DFT results

According to r2SCAN + Landauer transport, Sn at the Σ11 (113)[1-10] symmetric tilt grain boundary in fcc Rh (substituting for Rh, 8.35 solute atoms per nm²) (remark: this method missed its lab check on pure metals' clean boundaries; may not be converged) has a specific resistance added to the clean boundary's of 0.564 fΩ m², a specific resistance of 0.758 fΩ m², a mean electron reflection probability of 64.1 % and a Landauer conductance per area of 0.8456 ×10¹⁵ S/m².
According to r2SCAN+rVV10//rev-vdW-DF2, BH3 adsorbed on Mo(110) already carrying 6.2 I adatoms per square nanometre (1.12 nm² cell) (remark: the same calculation in rev-vdW-DF2 missed its lab check on clean surfaces) has an adsorption energy (negative if bound) of -2.11 eV and a change in adsorption energy from the clean surface (positive if weaker) of 1.07 eV.
At the r2SCAN + T-matrix and Boltzmann transport level, a Si_{N} center in alpha-GaN (neutral, 1 unpaired electron, 1e20 defects/cm³) (remark: this method missed its lab check; leaves out scattering by the defect's spin or reorientation; the change in the bonds probably reaches beyond the atoms calculated) shows a mean phonon-defect scattering rate from the mass change alone (1 THz) of 0.0018 ns⁻¹, a mean phonon-defect scattering rate from the mass change alone (1.5 THz) of 0.0091 ns⁻¹, a mean phonon-defect scattering rate from the mass change alone (2 THz) of 0.029 ns⁻¹, a mean phonon-defect scattering rate from the mass change alone (3 THz) of 0.16 ns⁻¹, a mean phonon-defect scattering rate from the mass change alone (4 THz) of 0.66 ns⁻¹ and a mean phonon-defect scattering rate from the mass change alone (6 THz) of 0.84 ns⁻¹.
At the r²SCAN level, a Zn atom (bonded to 4 O; 2.78 Å from the defect) at an O vacancy (charge +2; the missing O was bonded to 1 In and 2 Zn; nearest metals In at 2.2 Å, Zn at 2.7 Å, Zn at 2.8 Å, Zn at 2.8 Å and Zn at 3.0 Å) in In-Ga-Zn oxide (amorphous, 5:1:6 metal atomic ratio) (remark: such values missed their lab check; a learned potential made the glass; includes a lasting rearrangement of the glass) shows a quadrupole coupling C_Q of ⁶⁷Zn of -42.8 MHz and a field-gradient asymmetry η of 0.47.
At the PBEsol level, interstitial F (F_{i}) diffusion in zinc blende CdTe (path: the lowest for long-range travel, charge -1) (remark: not checked against measurements) shows a migration barrier of 0.80 eV, a migration volume (positive if pressure raises the barrier) of -2.3 Å³, a slope of the migration barrier with tensile biaxial strain in the (001) plane (minimum over orientations) of -26 meV/%, a slope of the migration barrier with tensile biaxial strain in the (001) plane (maximum over orientations) of 19 meV/%, a slope of the migration barrier with tensile strain under uniaxial stress along [110] (minimum over orientations) of -39 meV/% and a slope of the migration barrier with tensile strain under uniaxial stress along [110] (maximum over orientations) of 13 meV/%.
At the PBE0-D3(BJ) on r2SCAN+rVV10 geometries level, one Ne atom in Al3O3N (amorphous) (at one cell's lowest site, centred 2.18 Å from the nearest atom of the undisturbed glass, closest contact Ne to Al 2.27 Å) (remark: not checked against measurements; a learned potential made the glass) shows a solution energy (from the free gas, negative if bound) of 0.77 eV.
At the B3LYP-D4/C-PCM level, GeH2(OH)-GeH3 as a germanium cluster model, Ge-Ge bond oxidized by CH3CO3H(aq) with HF(aq) (3 further explicit waters, etchant at 1 mol/L, its parts already together, multistep oxidation) (remark: this method missed its lab check; ωB97M-V's barriers for Ge and SiGe are far above those from measured etch rates) shows a Gibbs energy rise at 25 °C (between the two points that set ωB97M-V's barrier) of 83.2 kJ/mol.
At the HSE06 ΔSCF on r2SCAN+rVV10 geometries level, a Cl atom (bonded to H, and to Ti of the surface; donating an H bond to O) of intact adsorbed HCl on bare anatase TiO2(101) (coverage 0.86 per nm²) (remark: not checked against measurements) shows a core-level Cl 2p3/2 binding-energy shift (relative to Cl bonded to H in gaseous HCl) of -1.70 eV.
At the optB88-vdW on rev-vdW-DF2 geometries level, an ordered monolayer of the alkyne C6H10 (R-C≡CH → RCC* + ½ H2, R = butyl) on pristine Ag(111) (4.63 molecules per nm², 1 per cell) (remark: this kind of calculation missed its lab check; such changes were mostly too negative; noisy by about 0.05 eV) shows a change in work function on coating of -1.52 eV.
At the RPBE on r2SCAN geometries level, a Ge_{Al} center in cubic Al2Pt (#225) (rich limits set by the pure elements or spontaneous vacancies, ignoring other compounds) (remark: not checked against measurements) shows a solution energy (Pt-rich, Ge from bulk Ge) of -0.60 eV and a solution energy (Al-rich, Ge from bulk Ge) of 0.72 eV.
According to r2SCAN+rVV10, the reaction Zr(NEtMe)4 → Zr(NEtMe)3* + NEtMe* (dissociative adsorption) on bare α-Al2O3(0001) (1.37 nm² cell) has a highest occupied level of the slab (before the step, relative to vacuum) of -6.70 eV, a lowest unoccupied level of the slab (before the step, relative to vacuum) of -1.34 eV and a change in the cell's outward dipole (at the transition state, from the surface before the step) of 0.52 e Å.
At the r²SCAN level, polar o-HfO2 with 6.25% of the cations replaced by Ag and 4.69% of the O sites left vacant as compensation (stress-free, one quasi-random Hf30Ag2O61 cell) (remark: not checked against measurements) shows a lattice constant a of 5.240 Å, a lattice constant b of 5.036 Å and a lattice constant c of 5.095 Å.
According to r²SCAN, the Ta_{Hf}–H_{i} pair in o-HfO2 (#29) (in its lowest form at each charge) (remark: the supercell may bias an open shell's anisotropy; not checked against measurements) has a lowest principal value of the elastic dipole (positive if it expands the crystal) (charge -1, Fermi level at the valence band top) of -1.4 eV, a middle principal value of the elastic dipole (positive if it expands the crystal) (charge -1, Fermi level at the valence band top) of 0.3 eV and a highest principal value of the elastic dipole (positive if it expands the crystal) (charge -1, Fermi level at the valence band top) of 11.8 eV.
According to TASK, N_O point defect close to the interface of amorphous HfO2 on amorphous InGaZn4O7 (0.8 Å into the amorphous InGaZn4O7 from interface 2, at a site bonded to 1 Hf + 1 In + 2 Zn) (remark: one site in one model; includes a wider rearrangement of the stack; the same calculation in HSE06 missed its lab check) has an effective correlation energy U (charge 0) of -0.17 eV.
According to RPBE//rev-vdW-DF2, atomic hydrogen on the aluminum/nickel-terminated NiAl(110) surface precovered with iodine at 7.5 atoms/nm² (0.94 nm² cell) (remark: the same calculation in rev-vdW-DF2 missed its lab check on clean surfaces) has a formation energy (against H2(g)) of 0.19 eV and a change in adsorption energy from the clean surface (positive if weaker) of 0.36 eV.
At the HSE06-D3//r2SCAN+rVV10 level, ClF3 on hydroxylated w-ZnO(0001) with 5.6 bridge-bonded OH per nm² (coverage 0.92 per nm², intact) (remark: not checked against measurements; partly dissociated, with a bond stretched by over 18%; the slab has an unscreened polarization field; at best metastable, as a reacted form is lower in r2SCAN+rVV10; a bond of the surface opens) shows an adsorption energy (negative if bound) of -1.80 eV.
At the LAK on r2SCAN+rVV10 geometries level, WSe2 (2H polytype, P63/mmc) containing 3.2×10²⁰ Cl atoms per cm³ on 1% of its Se lattice sites (bulk layered crystal, periodic array of neutral dopants, at the undoped r2SCAN+rVV10 lattice, no spin-orbit coupling) (remark: not checked against measurements) shows a band velocity relative to the undoped band's (corrected for the array's band folding, at the Fermi surface) of 0.84, a spectral weight kept by the unfolded band (at the Fermi surface) of 75 %, a share of the band on Cl (at the Fermi surface) of 2.4 % and a share of the band on the replaced atom before doping (at the Fermi surface) of 0.4 %.
At the r2SCAN with a full core hole level, an O atom (neighbours Zn at 1.95 Å (which has 4 O), Zn at 2.05 Å (5 O), In at 2.14 Å (4 O), In at 2.27 Å (6 O); 1.93 Å from the defect) at an O vacancy (charge +2; the missing O was bonded to 1 In and 3 Zn; nearest metals Zn at 2.3 Å, In at 2.3 Å, Zn at 2.6 Å, Zn at 2.7 Å and Zn at 2.7 Å) in amorphous In-Zn oxide (In:Zn = 1:3) (1 eV broadening, energy scale calibrated to ZnO's measured peak) (remark: not checked against measurements; a learned potential made the glass) shows a peak cross-section of the O K-edge absorption (1st of 3 peaks) of 1.03 Mb, a peak cross-section of the O K-edge absorption (2nd of 3 peaks) of 0.53 Mb and a peak cross-section of the O K-edge absorption (3rd of 3 peaks) of 0.44 Mb.
At the rev-vdW-DF2 level, the reaction CH* → C* + H* on Al/Cu-terminated θ-CuAl2(101) (remark: not checked against measurements; the surface itself rearranges) shows a reaction energy (each species adsorbed separately) of 0.30 eV.
According to rev-vdW-DF2, the Si3H8* → SiH3SiH2* + SiH3* step on Si-terminated tetragonal-phase WSi2(112) at an Br pre-coverage of 6.4 nm⁻² (1.24 nm² cell) (remark: the layer has a lower arrangement that the search missed; the surface itself rearranges; the layer rearranges into a higher form than its reference, and a lower one may exist; DFT didn't follow the whole path) has a Si-Si distance in the transition state (breaking bond) of 2.65 Å, a magnitude of the transition state's imaginary frequency (rigid slab) of 125 cm-1, a net Bader charge on the adsorbate in the transition state of 0.25 e and a zero-point correction to the forward barrier of 0.02 eV.
According to PBEsol ΔSCF on HSE06 geometries, an O atom (bonded to 1 Al at 1.77 Å and 2 In at 2.07 to 2.15 Å; 2.5 Å from the defect's centre; 2.0 Å into the amorphous In3GaZn2O8 from the interface) at an O vacancy with added S (charge +4; 1.3 Å into the amorphous In3GaZn2O8 from the interface) in a stack of a-Al2O3/a-In3GaZn2O8 stack (remark: atoms' shifts narrowly missed their lab check; one small model of the interface; includes a wider rearrangement of the stack; atoms move off their sites; the passivant doesn't stay bonded at the defect) has a core-level O 1s binding-energy shift (relative to the mean line inside the amorphous In3GaZn2O8 without the defect) of 1.06 eV, an initial-state part of the O 1s shift (relative to the mean line inside the amorphous In3GaZn2O8 without the defect) of 0.85 eV and a final-state (screening) part of the O 1s shift (relative to the mean line inside the amorphous In3GaZn2O8 without the defect) of 0.21 eV.
According to PBE0-D3(BJ)//ωB97X-D3(BJ), the reaction in which gaseous TaBr5 and Al(N(CH3)2)3 swap ligands to produce gaseous Ta(N(CH3)2)Br4 and Al(N(CH3)2)2Br (remark: not checked against measurements) has a reaction enthalpy at 298 K of -81.8 kJ/mol.
At the r2SCAN+rVV10 level, a free-standing (001) film of 6 cation layers cut from polar orthorhombic (Pca21) Hf0.5Zr0.5O2 (polar axis c, Hf and Zr in alternate planes, 1×2 cell, with 2 × (OH⁻ added on the positive face and H⁺ added on the negative face), doped with 2 Nd for Hf and 1 O vacancy per 53 Å² cell, dopants in the middle layers) (remark: not checked against measurements; the doped film is only metastable) shows a mean change on doping in the bond vectors of cation layer 1 (counted from the polarization's positive face) of 0.04 Å, a mean change on doping in the bond vectors of cation layer 2 (counted from the polarization's positive face) of 0.06 Å, a mean change on doping in the bond vectors of cation layer 3 (counted from the polarization's positive face) of 0.20 Å, a mean change on doping in the bond vectors of cation layer 4 (counted from the polarization's positive face) of 0.42 Å, a mean change on doping in the bond vectors of cation layer 5 (counted from the polarization's positive face) of 0.52 Å and a mean change on doping in the bond vectors of cation layer 6 (counted from the polarization's positive face) of 0.49 Å.
At the DD-RSH-CAM level, a Si_{Ge} center in triclinic ordered GeSe0.75S0.25 (#2) (an ordered alloy, on the 2i site with 1 S + 2 Se neighbours at a mean 2.53 Å) shows an only stable charge of 0.00 e.
At the PBEsol + transition-state theory with r2SCAN vibrations level, Al3Hf (I4/mmm) (0.2 at.% excess Hf, D022 structure) (remark: the same calculation in r2SCAN missed its lab check on diffusion in compounds; a lower path may exist) shows a Arrhenius activation energy at 300 °C of the net-transport (not tracer) diffusivity of Hf (in the basal plane) of 2.84 eV, a log10 of the net-transport (not tracer) diffusivity of Hf in cm²/s at 100 °C (in the basal plane) of -42.5, a log10 of the net-transport (not tracer) diffusivity of Hf in cm²/s at 300 °C (in the basal plane) of -29.2 and a log10 of the net-transport (not tracer) diffusivity of Hf in cm²/s at 400 °C (in the basal plane) of -25.4.
According to r²SCAN, the 13 O atoms (those within 4 Å of the defect) at an O vacancy (charge +2; the missing O was bonded to 2 Ga and 1 Zn; nearest metals Ga at 2.1 Å, Zn at 2.1 Å, Ga at 2.5 Å, Zn at 2.8 Å and Ga at 3.1 Å) in amorphous Ga-Zn mixed oxide with a molar Ga-to-Zn ratio of 2:1 (remark: not checked against measurements; a learned potential made the glass; includes a lasting rearrangement of the glass; without the cell's charged background, about 0.2 eV higher per unit of positive charge) has a mean initial-state O 1s binding-energy shift (relative to the same atoms without the defect) of 0.14 eV.
At the r²SCAN level, an O atom (bonded to 2 In and 2 Ga; 2.79 Å from the defect) at interstitial H (charge -1; as H on metal; nearest metals In at 1.8 Å, In at 1.9 Å, Ga at 2.6 Å, Ga at 3.0 Å and Ga at 3.1 Å) in amorphous In-Ga mixed oxide with a molar In-to-Ga ratio of 1:2 (remark: such values missed their lab check; a learned potential made the glass; usually not the lowest form at this charge; includes a lasting rearrangement of the glass) shows a quadrupole coupling C_Q of ¹⁷O of -2.96 MHz and a field-gradient asymmetry η of 0.52.
According to DD-r2SCAN, the C_{i}–C_{i} pair in 4H-SiC (net spin 0 μB at charge +2 and 1 μB at charge +1) (remark: such values missed their lab check) has a vertical emission energy if radiative (electron capture at charge +2) of 2.45 eV and a vertical photoionization energy (hole release from charge +2) of 1.05 eV.
According to r²SCAN, Al on Ga's site with added H near the interface of amorphous SiO2 on β-Ga2O3(-201) (2.5 Å into the β-Ga2O3 from interface 1) (remark: one site in one model; not checked against measurements) has a binding energy (positive if bound) relative to a free H atom (charge +1 before and after) of 4.69 eV, a binding energy (positive if bound) relative to a free H atom (Fermi level at mid-gap of β-Ga2O3) of 3.21 eV and a binding energy (positive if bound) relative to a free H atom (Fermi level at the CBM of β-Ga2O3) of 1.70 eV.
At the HSE06 level, the Zr_{Al}–Zr_{Al} pair in wurtzite AlN (#186) (charge -1, spin 1/2, about Cs symmetry, nucleus: Zr with 5 N at 2.11 to 2.62 Å, part of the defect and with the most spin) (remark: hardly checked against measurements for such a metal; the orbital term is left out, and may be large; the isotropic part lacks core polarization) shows an axial ⁹¹Zr hyperfine coupling b (A∥ = a + 2b) of 8.94 MHz.
According to r²SCAN, a C_{O} center in A-La2O3 (net spin 2 μB at charge +2 and 1 μB at charge +1) (remark: one charge is never the lowest (negative U); such values missed their lab check) has an emission width at 0 K (electron capture at charge +2) of 0.44 eV.
At the transition-state theory on rev-vdW-DF2//r2SCAN+rVV10 level, the reaction BCl2* → BCl* + Cl* (decomposition of an adsorbed fragment; the group's Cl moves to a surface Ge atom that is three or more bonds from its site, and its B atom bonds to a surface Ge atom that is bonded to its site) at neighbouring atoms of two dimers in one row (Ge-BCl2 and Ge-Cl) on otherwise clean Ge(001)-2×1 (2.56 nm² cell) (remark: r2SCAN+rVV10 missed its lab check on barriers) shows a log10 of the rate constant of crossing the barrier in s⁻¹ (300 °C) of 4.6, a log10 of the rate constant of crossing the barrier in s⁻¹ (400 °C) of 5.7 and a log10 of the rate constant of crossing the barrier in s⁻¹ (500 °C) of 6.6.